Relaxed structures from a DFT study of an adlayer of Al(CH3) on Al/Ru-terminated RuAl(110)

They can include metastable forms and reference structures, such as a clean host or a free molecule. Learned potentials proposed many of the starting structures, and made any amorphous part.

A slab (Al38C6H18Ru32), relaxed in rev-vdW-DF2 with the first 32 atoms held:
94
Lattice="10.3674 0 0 -3.4558 9.7744 0 0 0 25" pbc="T T F"
Ru 0.864 1.222 6
Al 3.456 1.222 6
Ru 6.048 1.222 6
Al 8.639 1.222 6
Al 0 3.665 6
Ru 2.592 3.665 6
Al 5.184 3.665 6
Ru 7.776 3.665 6
Ru -0.864 6.109 6
Al 1.728 6.109 6
Ru 4.32 6.109 6
Al 6.912 6.109 6
Al -1.728 8.553 6
Ru 0.864 8.553 6
Al 3.456 8.553 6
Ru 6.048 8.553 6
Al 0 0 8.116
Ru 2.592 0 8.116
Al 5.184 0 8.116
Ru 7.776 0 8.116
Ru -0.864 2.444 8.116
Al 1.728 2.444 8.116
Ru 4.32 2.444 8.116
Al 6.912 2.444 8.116
Al -1.728 4.887 8.116
Ru 0.864 4.887 8.116
Al 3.456 4.887 8.116
Ru 6.048 4.887 8.116
Ru -2.592 7.331 8.116
Al 0 7.331 8.116
Ru 2.592 7.331 8.116
Al 5.184 7.331 8.116
Al 0.006 3.661 10.139
Al 6.906 6.113 10.139
Ru 0.876 1.212 10.217
Al 3.465 1.216 10.246
Ru 6.055 1.232 10.228
Al 8.643 1.229 10.238
Ru 2.605 3.657 10.217
Al 5.19 3.671 10.238
Ru 7.779 3.671 10.214
Ru -0.868 6.104 10.214
Al 1.722 6.103 10.238
Ru 4.306 6.117 10.217
Al -1.731 8.545 10.238
Ru 0.857 8.543 10.228
Al 3.447 8.559 10.246
Ru 6.036 8.563 10.217
Al 0 0 12.297
Al 5.184 0 12.313
Ru -0.782 2.533 12.302
Al 6.941 2.486 12.318
Ru 0.807 4.78 12.302
Al 3.456 4.887 12.297
Ru 6.105 4.994 12.302
Ru 7.694 7.241 12.302
Al -0.03 7.289 12.318
Ru 7.78 0.033 12.439
Al 1.781 2.406 12.366
Ru 4.349 2.458 12.439
Al -1.728 4.887 12.435
Ru 2.563 7.316 12.439
Al 5.131 7.368 12.363
Ru -0.868 9.742 12.439
Al 8.75 1.312 14.281
Al 5.23 3.8 14.282
Al 1.678 5.975 14.282
Al -1.839 8.463 14.281
Al 3.507 1.186 14.371
Al 3.413 8.583 14.372
C 9.091 1.649 16.193
C 5.424 4.237 16.194
C 1.475 5.543 16.193
C -2.184 8.135 16.194
C 3.596 1.123 16.345
H -0.414 2.324 16.301
H 1.107 4.51 16.302
H 5.758 5.281 16.302
H 7.321 7.458 16.303
C 3.351 8.63 16.347
H 3.508 0.096 16.73
H 9.299 0.72 16.747
H 4.537 1.548 16.729
H 8.225 2.136 16.672
H 6.179 3.594 16.675
H 4.479 4.11 16.745
H 2.425 5.638 16.742
H 0.742 6.21 16.678
H -1.319 7.653 16.678
H 2.424 8.189 16.743
H -2.396 9.066 16.742
H 3.431 9.655 16.738
H 2.769 1.71 16.782
H 4.194 8.052 16.765

A slab (Al38C6H18Ru32), relaxed in rev-vdW-DF2 with the first 32 atoms held:
94
Lattice="10.3674 0 0 -3.4558 9.7744 0 0 0 25" pbc="T T F"
Ru 0.864 1.222 6
Al 3.456 1.222 6
Ru 6.048 1.222 6
Al 8.639 1.222 6
Al 0 3.665 6
Ru 2.592 3.665 6
Al 5.184 3.665 6
Ru 7.776 3.665 6
Ru -0.864 6.109 6
Al 1.728 6.109 6
Ru 4.32 6.109 6
Al 6.912 6.109 6
Al -1.728 8.553 6
Ru 0.864 8.553 6
Al 3.456 8.553 6
Ru 6.048 8.553 6
Al 0 0 8.116
Ru 2.592 0 8.116
Al 5.184 0 8.116
Ru 7.776 0 8.116
Ru -0.864 2.444 8.116
Al 1.728 2.444 8.116
Ru 4.32 2.444 8.116
Al 6.912 2.444 8.116
Al -1.728 4.887 8.116
Ru 0.864 4.887 8.116
Al 3.456 4.887 8.116
Ru 6.048 4.887 8.116
Ru -2.592 7.331 8.116
Al 0 7.331 8.116
Ru 2.592 7.331 8.116
Al 5.184 7.331 8.116
Ru 0.867 1.226 10.22
Al 3.458 1.22 10.235
Ru 6.047 1.231 10.208
Al 8.64 1.218 10.24
Al -0.001 3.67 10.24
Ru 2.592 3.656 10.208
Al 5.182 3.668 10.235
Ru 7.772 3.661 10.22
Ru -0.863 6.12 10.214
Al 1.74 6.117 10.177
Ru 4.332 6.115 10.21
Al 6.916 6.107 10.239
Ru 0.851 8.547 10.209
Al 3.443 8.545 10.177
Ru 6.047 8.541 10.214
Al -1.732 8.554 10.239
Al 10.341 0.006 12.29
Al 1.738 2.447 12.327
Al 6.901 2.44 12.328
Al -1.702 4.881 12.29
Al 3.452 4.902 12.291
Ru 0.913 4.956 12.318
Ru 2.592 7.331 12.278
Ru 4.271 9.705 12.318
Al 1.732 9.76 12.291
Ru 2.598 -0.001 12.419
Ru -0.864 2.443 12.425
Ru 4.32 2.444 12.42
Ru 6.041 4.888 12.419
Ru -2.592 7.331 12.423
Al -0.005 7.345 12.375
Al 5.189 7.317 12.375
Al 8.558 1.188 14.29
Al 0.082 3.699 14.29
Al 3.658 1.083 14.357
Al 4.982 3.804 14.357
Al 7.081 5.985 14.353
Al -1.897 8.676 14.353
C 8.203 1.077 16.226
C 0.437 3.809 16.226
C 4.128 0.76 16.251
C 4.512 4.127 16.251
C 7.507 5.665 16.26
C -2.324 8.996 16.26
H 7.681 0.143 16.485
H 1.165 0.298 16.493
H 5.131 1.159 16.468
H 7.559 1.919 16.532
H 1.083 2.968 16.532
H 3.509 3.728 16.469
H 7.474 4.589 16.493
H 0.957 4.744 16.486
H 4.49 5.211 16.452
H -1.85 6.032 16.502
H 7.034 8.63 16.502
H 0.694 9.451 16.452
H 9.127 1.136 16.821
H -0.487 3.748 16.821
H 6.802 6.168 16.94
H -1.619 8.494 16.94
H 3.428 1.218 16.966
H 5.213 3.67 16.965

A slab (Al39C7H21Ru32), relaxed in rev-vdW-DF2 with the first 32 atoms held:
99
Lattice="10.3674 0 0 -3.4558 9.7744 0 0 0 25" pbc="T T F"
Ru 0.864 1.222 6
Al 3.456 1.222 6
Ru 6.048 1.222 6
Al 8.639 1.222 6
Al 0 3.665 6
Ru 2.592 3.665 6
Al 5.184 3.665 6
Ru 7.776 3.665 6
Ru -0.864 6.109 6
Al 1.728 6.109 6
Ru 4.32 6.109 6
Al 6.912 6.109 6
Al -1.728 8.553 6
Ru 0.864 8.553 6
Al 3.456 8.553 6
Ru 6.048 8.553 6
Al 0 0 8.116
Ru 2.592 0 8.116
Al 5.184 0 8.116
Ru 7.776 0 8.116
Ru -0.864 2.444 8.116
Al 1.728 2.444 8.116
Ru 4.32 2.444 8.116
Al 6.912 2.444 8.116
Al -1.728 4.887 8.116
Ru 0.864 4.887 8.116
Al 3.456 4.887 8.116
Ru 6.048 4.887 8.116
Ru -2.592 7.331 8.116
Al 0 7.331 8.116
Ru 2.592 7.331 8.116
Al 5.184 7.331 8.116
Al 3.45 8.556 10.133
Ru 0.857 1.224 10.219
Al 3.445 1.23 10.24
Ru 6.04 1.233 10.205
Al 8.634 1.21 10.243
Al 0 3.665 10.244
Ru 2.588 3.671 10.219
Al 5.181 3.669 10.232
Ru 7.775 3.651 10.215
Ru -0.85 6.115 10.215
Al 1.738 6.118 10.244
Ru 4.336 6.113 10.214
Al 6.925 6.1 10.241
Ru 6.049 8.536 10.214
Al -1.732 8.554 10.231
Ru 0.85 8.555 10.206
Al 5.136 0.033 12.301
Al 1.733 2.44 12.33
Al 6.898 2.414 12.319
Al -1.701 4.869 12.283
Al 3.446 4.938 12.292
Al 0.025 7.353 12.323
Ru 2.678 7.452 12.307
Ru 4.233 9.652 12.305
Al 6.858 9.768 12.29
Ru 2.565 0 12.417
Ru 9.492 2.426 12.434
Ru 4.311 2.469 12.419
Ru 0.877 4.902 12.432
Ru 6.06 4.863 12.415
Ru -2.564 7.33 12.413
Al 5.248 7.286 12.399
Al 8.511 1.142 14.273
Al 7.126 5.961 14.337
Al 1.77 6.245 14.275
Al 3.602 1.117 14.352
Al 0.062 3.619 14.371
Al 5.021 3.79 14.359
Al -1.911 8.676 14.357
C 8.031 0.913 16.173
C 7.647 5.612 16.218
C 1.851 6.727 16.185
H 7.293 0.102 16.274
C 4.01 0.817 16.265
C 0.326 3.452 16.325
C 4.638 4.116 16.275
H 2.49 7.612 16.326
C -2.37 8.961 16.263
H 7.679 4.529 16.421
H -1.719 6.022 16.43
H 1.057 0.262 16.5
H 5 1.226 16.52
H 1.329 3.025 16.51
H 4.657 5.195 16.495
H 7.008 8.536 16.493
H 0.574 9.513 16.484
H 7.582 1.836 16.578
H 3.644 3.732 16.553
H 0.844 6.973 16.563
H 8.901 0.666 16.8
H -0.407 2.788 16.805
H 0.289 4.423 16.841
H 2.247 5.911 16.807
H 3.277 1.278 16.944
H 5.372 3.633 16.94
H 6.95 6.06 16.943
H -1.645 8.495 16.949

A slab (Al39C7H21Ru32), relaxed in rev-vdW-DF2 with the first 32 atoms held:
99
Lattice="10.3674 0 0 -3.4558 9.7744 0 0 0 25" pbc="T T F"
Ru 0.864 1.222 6
Al 3.456 1.222 6
Ru 6.048 1.222 6
Al 8.639 1.222 6
Al 0 3.665 6
Ru 2.592 3.665 6
Al 5.184 3.665 6
Ru 7.776 3.665 6
Ru -0.864 6.109 6
Al 1.728 6.109 6
Ru 4.32 6.109 6
Al 6.912 6.109 6
Al -1.728 8.553 6
Ru 0.864 8.553 6
Al 3.456 8.553 6
Ru 6.048 8.553 6
Al 0 0 8.116
Ru 2.592 0 8.116
Al 5.184 0 8.116
Ru 7.776 0 8.116
Ru -0.864 2.444 8.116
Al 1.728 2.444 8.116
Ru 4.32 2.444 8.116
Al 6.912 2.444 8.116
Al -1.728 4.887 8.116
Ru 0.864 4.887 8.116
Al 3.456 4.887 8.116
Ru 6.048 4.887 8.116
Ru -2.592 7.331 8.116
Al 0 7.331 8.116
Ru 2.592 7.331 8.116
Al 5.184 7.331 8.116
Al -0.005 3.67 10.133
Ru 0.88 1.226 10.214
Al 3.468 1.212 10.241
Ru 6.061 1.227 10.215
Al 8.649 1.231 10.244
Ru 2.593 3.648 10.214
Al 5.18 3.667 10.232
Ru 7.762 3.669 10.205
Ru -0.871 6.121 10.206
Al 1.723 6.096 10.244
Ru 4.313 6.111 10.219
Al 6.901 6.116 10.24
Ru 0.863 8.537 10.215
Al -1.731 8.556 10.231
Al 3.456 8.553 10.244
Ru 6.043 8.558 10.219
Al -0.011 0.052 12.291
Al 6.935 2.466 12.32
Ru -0.778 2.566 12.305
Ru 0.778 4.766 12.307
Al 3.404 4.88 12.291
Al 8.592 4.921 12.302
Al -0.013 7.3 12.322
Al 5.188 7.328 12.33
Al 1.755 9.755 12.282
Ru 7.788 0.016 12.434
Al 1.792 2.398 12.399
Ru 4.346 2.44 12.414
Ru 6.021 4.887 12.419
Ru 2.582 7.314 12.432
Ru -2.602 7.356 12.418
Ru -0.853 9.749 12.414
Al 3.669 1.069 14.337
Al 8.674 1.368 14.274
Al 1.611 6.025 14.275
Al 5.008 3.779 14.359
Al 7.058 6.005 14.352
Al 3.518 8.51 14.371
Al -1.901 8.682 14.358
C 4.178 0.699 16.217
C 8.739 1.89 16.174
C 1.173 5.793 16.183
H 9.271 2.848 16.279
C 4.564 4.037 16.271
H 0.537 4.904 16.32
C 7.472 5.716 16.266
C 3.766 8.319 16.325
C -2.313 9.015 16.266
H 5.207 1.04 16.418
H 0.68 9.393 16.429
H 1.209 0.316 16.497
H 3.555 3.654 16.489
H 7.424 4.644 16.514
H 4.586 5.104 16.543
H -1.876 6.064 16.491
H 4.536 7.547 16.509
H 7.035 8.678 16.512
H 7.72 2.02 16.58
H 0.618 6.669 16.56
H 9.25 1.142 16.798
H 2.071 5.676 16.809
H 2.851 7.987 16.838
H 4.108 9.244 16.811
H 3.52 1.201 16.943
H 5.265 3.516 16.942
H 6.785 6.244 16.944
H -1.624 8.491 16.947

A slab (Al39C7H21Ru32), relaxed in rev-vdW-DF2 with the first 32 atoms held:
99
Lattice="10.3674 0 0 -3.4558 9.7744 0 0 0 25" pbc="T T F"
Ru 0.864 1.222 6
Al 3.456 1.222 6
Ru 6.048 1.222 6
Al 8.639 1.222 6
Al 0 3.665 6
Ru 2.592 3.665 6
Al 5.184 3.665 6
Ru 7.776 3.665 6
Ru -0.864 6.109 6
Al 1.728 6.109 6
Ru 4.32 6.109 6
Al 6.912 6.109 6
Al -1.728 8.553 6
Ru 0.864 8.553 6
Al 3.456 8.553 6
Ru 6.048 8.553 6
Al 0 0 8.116
Ru 2.592 0 8.116
Al 5.184 0 8.116
Ru 7.776 0 8.116
Ru -0.864 2.444 8.116
Al 1.728 2.444 8.116
Ru 4.32 2.444 8.116
Al 6.912 2.444 8.116
Al -1.728 4.887 8.116
Ru 0.864 4.887 8.116
Al 3.456 4.887 8.116
Ru 6.048 4.887 8.116
Ru -2.592 7.331 8.116
Al 0 7.331 8.116
Ru 2.592 7.331 8.116
Al 5.184 7.331 8.116
Al 1.73 6.112 10.136
Ru 0.859 1.22 10.223
Al 3.458 1.226 10.241
Ru 6.05 1.218 10.231
Al 8.637 1.218 10.247
Al 0.001 3.667 10.241
Ru 2.594 3.654 10.194
Al 5.188 3.655 10.236
Ru 7.775 3.658 10.223
Ru -0.874 6.109 10.195
Ru 4.338 6.115 10.199
Al 6.917 6.113 10.238
Al -1.74 8.554 10.24
Ru 0.861 8.57 10.2
Al 3.454 8.552 10.246
Ru 6.042 8.552 10.231
Al 1.721 2.477 12.296
Al -1.692 4.889 12.291
Al 3.48 4.874 12.26
Ru 0.937 4.992 12.3
Ru 2.52 7.231 12.3
Al 5.166 7.317 12.335
Al -0.025 7.352 12.27
Al 1.72 9.757 12.328
Ru 2.591 0.01 12.414
Ru -0.858 2.449 12.429
Ru 4.31 2.445 12.435
Al 6.9 2.446 12.361
Ru 6.056 4.888 12.403
Ru 7.776 7.318 12.436
Al -3.447 9.761 12.352
Ru 4.311 9.761 12.44
Al 0.065 3.756 14.27
Al 4.926 3.87 14.345
Al 3.374 8.46 14.278
Al 8.66 1.206 14.374
Al 3.35 1.286 14.371
Al 7.026 6.002 14.366
Al -1.478 8.391 14.352
H 3.169 4.437 16.095
C 4.269 4.486 16.11
H -0.432 6.92 16.134
C -0.76 7.971 16.148
C 0.325 4.084 16.196
C 3.085 8.122 16.199
C 3.105 1.39 16.335
H 4.547 5.536 16.276
C 7.23 5.706 16.316
H 2.402 7.271 16.34
C 8.738 1.221 16.351
H 0.868 5.026 16.367
H 0.121 8.585 16.373
H 6.883 4.707 16.616
H 8.276 5.809 16.626
H 2.256 0.779 16.677
H 9.78 1.306 16.7
H 2.937 2.421 16.666
H 0.906 3.268 16.653
H -0.637 4.135 16.728
H 4.032 7.888 16.713
H 2.649 9.003 16.698
H 8.299 0.324 16.81
H 8.198 2.097 16.751
H 4.002 1.024 16.865
H 6.647 6.44 16.898
H 4.624 3.905 16.974
H -1.476 8.089 16.976

A slab (Al39C7H21Ru32), relaxed in rev-vdW-DF2 with the first 32 atoms held:
99
Lattice="10.3674 0 0 -3.4558 9.7744 0 0 0 25" pbc="T T F"
Ru 0.864 1.222 6
Al 3.456 1.222 6
Ru 6.048 1.222 6
Al 8.639 1.222 6
Al 0 3.665 6
Ru 2.592 3.665 6
Al 5.184 3.665 6
Ru 7.776 3.665 6
Ru -0.864 6.109 6
Al 1.728 6.109 6
Ru 4.32 6.109 6
Al 6.912 6.109 6
Al -1.728 8.553 6
Ru 0.864 8.553 6
Al 3.456 8.553 6
Ru 6.048 8.553 6
Al 0 0 8.116
Ru 2.592 0 8.116
Al 5.184 0 8.116
Ru 7.776 0 8.116
Ru -0.864 2.444 8.116
Al 1.728 2.444 8.116
Ru 4.32 2.444 8.116
Al 6.912 2.444 8.116
Al -1.728 4.887 8.116
Ru 0.864 4.887 8.116
Al 3.456 4.887 8.116
Ru 6.048 4.887 8.116
Ru -2.592 7.331 8.116
Al 0 7.331 8.116
Ru 2.592 7.331 8.116
Al 5.184 7.331 8.116
Al 5.186 3.668 10.135
Ru 0.864 1.214 10.224
Al 3.456 1.223 10.242
Ru 6.05 1.211 10.194
Al 8.644 1.211 10.237
Al 0.005 3.669 10.239
Ru 2.582 3.665 10.195
Ru 7.793 3.67 10.199
Ru -0.869 6.108 10.231
Al 1.716 6.11 10.239
Ru 4.317 6.127 10.2
Al 6.91 6.108 10.246
Al -1.73 8.548 10.247
Ru 6.05 8.549 10.231
Ru 0.859 8.551 10.223
Al 3.458 8.558 10.24
Al 5.176 0.034 12.296
Al 1.763 2.446 12.292
Al 6.937 2.43 12.261
Ru 4.393 2.549 12.3
Ru 5.976 4.787 12.3
Al 3.432 4.908 12.268
Al 8.622 4.873 12.334
Al 5.176 7.312 12.329
Ru 2.597 0.005 12.429
Ru 7.766 0 12.435
Al 10.356 0.002 12.363
Ru -0.855 2.445 12.406
Ru 0.865 4.875 12.436
Al 0.009 7.318 12.351
Ru 2.591 7.341 12.411
Ru 7.767 7.318 12.44
Al 3.518 1.314 14.27
Al 8.384 1.423 14.347
Al 6.831 6.014 14.278
Al 0.11 3.565 14.367
Al 1.982 5.946 14.351
Al -1.701 8.532 14.374
Al 3.342 8.619 14.37
H 6.629 1.978 16.098
C 7.729 2.024 16.116
H 3.044 4.475 16.124
C 2.72 5.527 16.139
C 3.765 1.649 16.197
C 6.554 5.671 16.199
H 8.008 3.071 16.294
C 0.305 3.295 16.321
H 5.866 4.824 16.343
C 3.077 8.72 16.332
H 4.32 2.585 16.367
H 3.606 6.139 16.35
C -1.613 8.532 16.35
H -0.034 2.296 16.633
H 1.347 3.412 16.639
H 4.328 0.829 16.666
H 2.797 1.719 16.716
H 7.503 5.427 16.704
H 6.13 6.552 16.708
H 2.232 8.099 16.665
H -0.575 8.666 16.697
H 2.892 9.748 16.661
H -2.003 7.609 16.8
H -2.195 9.375 16.763
H -0.29 4.031 16.89
H 3.972 8.365 16.872
H 8.079 1.432 16.974
H 2.017 5.651 16.977

A slab (Al40C8H24Ru32), relaxed in rev-vdW-DF2 with the first 32 atoms held:
104
Lattice="10.3674 0 0 -3.4558 9.7744 0 0 0 25" pbc="T T F"
Ru 0.864 1.222 6
Al 3.456 1.222 6
Ru 6.048 1.222 6
Al 8.639 1.222 6
Al 0 3.665 6
Ru 2.592 3.665 6
Al 5.184 3.665 6
Ru 7.776 3.665 6
Ru -0.864 6.109 6
Al 1.728 6.109 6
Ru 4.32 6.109 6
Al 6.912 6.109 6
Al -1.728 8.553 6
Ru 0.864 8.553 6
Al 3.456 8.553 6
Ru 6.048 8.553 6
Al 0 0 8.116
Ru 2.592 0 8.116
Al 5.184 0 8.116
Ru 7.776 0 8.116
Ru -0.864 2.444 8.116
Al 1.728 2.444 8.116
Ru 4.32 2.444 8.116
Al 6.912 2.444 8.116
Al -1.728 4.887 8.116
Ru 0.864 4.887 8.116
Al 3.456 4.887 8.116
Ru 6.048 4.887 8.116
Ru -2.592 7.331 8.116
Al 0 7.331 8.116
Ru 2.592 7.331 8.116
Al 5.184 7.331 8.116
Ru 0.864 1.222 10.206
Al 3.456 1.222 10.238
Ru 6.047 1.222 10.206
Al 8.639 1.222 10.238
Al 0 3.665 10.238
Ru 2.592 3.665 10.206
Al 5.183 3.665 10.238
Ru 7.775 3.665 10.206
Ru -0.864 6.109 10.206
Al 1.728 6.109 10.238
Ru 4.32 6.109 10.206
Al 6.911 6.109 10.238
Al -1.728 8.553 10.238
Ru 0.864 8.553 10.206
Al 3.456 8.553 10.238
Ru 6.048 8.553 10.206
Al 10.35 0.012 12.303
Al 1.745 2.431 12.303
Al 6.894 2.456 12.303
Al -1.711 4.875 12.303
Al 3.438 4.899 12.303
Al -0.018 7.343 12.303
Al 5.201 7.318 12.303
Al 1.745 9.762 12.303
Ru 2.592 0 12.41
Ru 7.775 -0.001 12.41
Ru -0.864 2.443 12.41
Ru 4.32 2.443 12.41
Ru 0.864 4.887 12.41
Ru 6.047 4.887 12.41
Ru -2.592 7.331 12.41
Ru 2.591 7.331 12.41
Al 3.607 1.115 14.348
Al 8.489 1.327 14.348
Al 0.15 3.558 14.348
Al 5.033 3.772 14.348
Al 7.062 6.002 14.348
Al 1.577 6.215 14.348
Al 3.606 8.445 14.348
Al -1.878 8.658 14.348
C 4.011 0.827 16.265
C 8.086 1.611 16.267
C 0.555 3.268 16.265
C 4.63 4.057 16.266
C 7.467 5.714 16.265
C 1.174 6.497 16.267
C 4.01 8.157 16.265
C -2.28 8.942 16.267
H 1.206 0.237 16.523
H 5.008 1.217 16.521
H 7.086 1.228 16.521
H 0.522 2.198 16.517
H 8.118 2.68 16.524
H 1.555 3.649 16.52
H 3.632 3.671 16.523
H 7.437 4.643 16.517
H 4.658 5.127 16.521
H -1.902 6.098 16.521
H 0.176 6.11 16.521
H 3.979 7.087 16.519
H 1.201 7.566 16.524
H 5.01 8.54 16.52
H 7.09 8.556 16.523
H 0.532 9.531 16.517
H 8.805 1.099 16.925
H 3.289 1.33 16.926
H 5.352 3.55 16.926
H -0.163 3.778 16.927
H 1.895 5.988 16.925
H 6.746 6.22 16.926
H -1.558 8.432 16.925
H 3.291 8.666 16.926

A slab (Al40C8H24Ru32), relaxed in rev-vdW-DF2 with the first 32 atoms held:
104
Lattice="10.3674 0 0 -3.4558 9.7744 0 0 0 25" pbc="T T F"
Ru 0.864 1.222 6
Al 3.456 1.222 6
Ru 6.048 1.222 6
Al 8.639 1.222 6
Al 0 3.665 6
Ru 2.592 3.665 6
Al 5.184 3.665 6
Ru 7.776 3.665 6
Ru -0.864 6.109 6
Al 1.728 6.109 6
Ru 4.32 6.109 6
Al 6.912 6.109 6
Al -1.728 8.553 6
Ru 0.864 8.553 6
Al 3.456 8.553 6
Ru 6.048 8.553 6
Al 0 0 8.116
Ru 2.592 0 8.116
Al 5.184 0 8.116
Ru 7.776 0 8.116
Ru -0.864 2.444 8.116
Al 1.728 2.444 8.116
Ru 4.32 2.444 8.116
Al 6.912 2.444 8.116
Al -1.728 4.887 8.116
Ru 0.864 4.887 8.116
Al 3.456 4.887 8.116
Ru 6.048 4.887 8.116
Ru -2.592 7.331 8.116
Al 0 7.331 8.116
Ru 2.592 7.331 8.116
Al 5.184 7.331 8.116
Ru 0.864 1.222 10.207
Al 3.456 1.222 10.237
Ru 6.048 1.222 10.207
Al 8.64 1.222 10.238
Al 0 3.665 10.237
Ru 2.592 3.665 10.207
Al 5.184 3.665 10.238
Ru 7.776 3.665 10.207
Ru -0.864 6.109 10.207
Al 1.728 6.109 10.238
Ru 4.32 6.109 10.207
Al 6.912 6.109 10.237
Al -1.728 8.553 10.238
Ru 0.864 8.553 10.207
Al 3.456 8.553 10.238
Ru 6.048 8.553 10.207
Al 5.166 0.013 12.304
Al 6.929 2.431 12.304
Al 1.71 2.456 12.304
Al 3.474 4.875 12.304
Al 8.622 4.9 12.304
Al 0.018 7.318 12.304
Al 5.166 7.343 12.304
Al -3.438 9.762 12.304
Ru 2.592 0 12.409
Ru 7.776 0 12.409
Ru -0.864 2.443 12.409
Ru 4.32 2.443 12.409
Ru 0.864 4.887 12.409
Ru 6.048 4.887 12.409
Ru -2.592 7.331 12.409
Ru 2.592 7.331 12.409
Al 8.791 1.115 14.347
Al 3.305 1.328 14.347
Al 5.334 3.559 14.347
Al -0.151 3.772 14.347
Al 1.879 6.002 14.347
Al 6.761 6.216 14.348
Al -1.577 8.446 14.347
Al 3.306 8.659 14.348
C 9.197 0.828 16.265
C 2.903 1.613 16.266
C 5.74 3.272 16.265
C -0.555 4.058 16.265
C 2.284 5.715 16.265
C 6.357 6.5 16.266
C -1.172 8.159 16.265
C 2.904 8.943 16.266
H 6.388 0.238 16.522
H -0.172 1.215 16.519
H 1.904 1.23 16.521
H 5.708 2.203 16.519
H 2.935 2.682 16.522
H 6.74 3.655 16.518
H 8.815 3.671 16.521
H 2.256 4.645 16.518
H -0.527 5.127 16.52
H 3.282 6.1 16.52
H 5.358 6.118 16.52
H -1.204 7.09 16.52
H 6.39 7.57 16.522
H -0.172 8.541 16.518
H 1.906 8.557 16.523
H 5.714 9.533 16.518
H 3.622 1.101 16.923
H 8.476 1.336 16.925
H 0.167 3.55 16.924
H 5.021 3.783 16.925
H 7.077 5.988 16.924
H 1.563 6.222 16.925
H 3.626 8.434 16.923
H -1.889 8.671 16.925

A slab (Al40C8H24Ru32), relaxed in rev-vdW-DF2 with the first 32 atoms held:
104
Lattice="10.3674 0 0 -3.4558 9.7744 0 0 0 25" pbc="T T F"
Ru 0.864 1.222 6
Al 3.456 1.222 6
Ru 6.048 1.222 6
Al 8.639 1.222 6
Al 0 3.665 6
Ru 2.592 3.665 6
Al 5.184 3.665 6
Ru 7.776 3.665 6
Ru -0.864 6.109 6
Al 1.728 6.109 6
Ru 4.32 6.109 6
Al 6.912 6.109 6
Al -1.728 8.553 6
Ru 0.864 8.553 6
Al 3.456 8.553 6
Ru 6.048 8.553 6
Al 0 0 8.116
Ru 2.592 0 8.116
Al 5.184 0 8.116
Ru 7.776 0 8.116
Ru -0.864 2.444 8.116
Al 1.728 2.444 8.116
Ru 4.32 2.444 8.116
Al 6.912 2.444 8.116
Al -1.728 4.887 8.116
Ru 0.864 4.887 8.116
Al 3.456 4.887 8.116
Ru 6.048 4.887 8.116
Ru -2.592 7.331 8.116
Al 0 7.331 8.116
Ru 2.592 7.331 8.116
Al 5.184 7.331 8.116
Ru 0.864 1.222 10.206
Al 3.456 1.222 10.237
Ru 6.048 1.222 10.206
Al 8.639 1.222 10.237
Al 0 3.665 10.237
Ru 2.592 3.665 10.206
Al 5.184 3.666 10.237
Ru 7.776 3.666 10.207
Ru -0.864 6.109 10.207
Al 1.728 6.109 10.237
Ru 4.32 6.109 10.207
Al 6.912 6.109 10.237
Al -1.728 8.553 10.237
Ru 0.864 8.553 10.206
Al 3.456 8.553 10.238
Ru 6.048 8.553 10.207
Al 10.349 0.013 12.304
Al 1.746 2.431 12.304
Al 6.894 2.456 12.304
Al -1.71 4.875 12.304
Al 3.438 4.9 12.304
Al -0.018 7.343 12.304
Al 5.201 7.318 12.304
Al 1.746 9.762 12.304
Ru 2.592 0 12.409
Ru 7.775 0 12.409
Ru -0.864 2.444 12.409
Ru 4.32 2.444 12.409
Ru 0.864 4.887 12.409
Ru 6.048 4.887 12.409
Ru -2.592 7.331 12.409
Ru 2.592 7.331 12.409
Al 3.607 1.115 14.347
Al 8.489 1.329 14.347
Al 0.151 3.559 14.347
Al 5.032 3.772 14.347
Al 7.061 6.003 14.347
Al 1.576 6.216 14.347
Al 3.605 8.447 14.348
Al -1.879 8.66 14.347
C 4.012 0.828 16.264
C 8.083 1.62 16.264
C 0.556 3.272 16.264
C 4.625 4.06 16.264
C 7.461 5.721 16.266
C 1.167 6.503 16.263
C 4.003 8.165 16.267
C -2.286 8.95 16.264
H 1.213 0.244 16.52
H 5.015 1.201 16.515
H 7.082 1.242 16.517
H 0.519 2.203 16.52
H 8.119 2.691 16.516
H 1.557 3.651 16.517
H 3.623 3.682 16.515
H 7.42 4.653 16.527
H 4.662 5.129 16.52
H -1.904 6.097 16.52
H 0.165 6.125 16.513
H 3.966 7.097 16.526
H 1.203 7.572 16.519
H 5.003 8.544 16.524
H 7.076 8.579 16.513
H 0.514 9.534 16.522
H 8.799 1.108 16.925
H 3.299 1.347 16.924
H 5.34 3.544 16.925
H -0.16 3.787 16.924
H 1.881 5.988 16.925
H 6.745 6.241 16.922
H -1.577 8.429 16.925
H 3.284 8.682 16.922
